Computed values

With DFT-r2SCAN, we obtain for Zr3Cu2Si4 (C2/m) an average volume per atom of 15.8 A^3/atom.

Calculations on SrAl3(BO3)4 (R32) with DFT-r2SCAN yield an average volume per atom of 9.4 A^3/atom.

With r2SCAN+rVV10, we obtain for Cs2TlTeSe (P21/m) an average volume per atom of 41.6 A^3/atom.

Calculations on YCo4B4 (P4_2/n) with DFT-r2SCAN yield an average volume per atom of 10.0 A^3/atom.